DFT results

According to r2SCANh, GdCuHg10Se4S8 [P1] has a ΔE_f of -0.43 eV atom⁻¹.
At the r2SCAN level, a (110) slab of SrCaPrSbO6 [No. 2] shows a γ_surf of 1.15 J m⁻².
At the r2SCAN level, LuHfN2 [No. 227] shows a shear modulus G of 179 GPa and a modulus of elasticity of 428 GPa.
At the r2SCAN+rVV10 level, a (010) slab of CuHgSeBr [No. 51] shows a γ_surf of 0.33 J m⁻².
According to r2SCAN, HgNbO3 [No. 221] has a net spin moment of 0.00 Bohr magnetons per atom.
At the r2SCAN level, AcTeF [No. 194] shows a shear modulus G of 38 GPa and a modulus of elasticity of 97 GPa.
At the HSE06 level, Tl8HfMo6O24 [No. 12] shows a computed band gap E_g of 4.39 eV.
At the r2SCAN level, orthorhombic perovskite BaCeO3 [No. 62] shows a bulk modulus B of 120 GPa.
At the HSE06 level, MgTe [No. 205] shows a computed band gap E_g of 2.31 eV. Experimentally, MgTe (zincblende, F-43m) has a band gap of 3.4 eV (direct, low temperature).
According to G0W0 with spin-orbit coupling, Li3Mg2NbO6 [Fddd] has a computed band gap E_g of 6.16 eV.
At the r2SCAN level, the (110) surface of Al2SiO2N2 [P4122] shows a γ_surf of 1.64 J m⁻².
At the PBEsol level, the (10-12) surface of NaY3CuAu3Si4 [P63/mmc] shows a γ_surf of 1.25 J m⁻².
At the r2SCAN+rVV10 level, Ba9H2F16 [I4/mmm] (remark: or more) shows an effective electron mass m_n* in the direction of largest mass of 50 m_e and a largest principal effective mass of holes of 50 m_e.
At the r2SCAN level, La3Nb8O24 [No. 12] shows a shear modulus G of 78 GPa and a modulus of elasticity of 206 GPa.
At the the study of a defect (r2SCAN+rVV10, along one configuration coordinate) level, Be replacing Al in AlPoI [No. 62] shows a defect electron-phonon coupling strength (Huang-Rhys S) of 14.2.
According to BEEF-vdW, on RPBE's structures, a (001) slab of Ti3NbB4 [No. 38] has a H adsorption energy (BEEF-vdW) of -0.67 eV.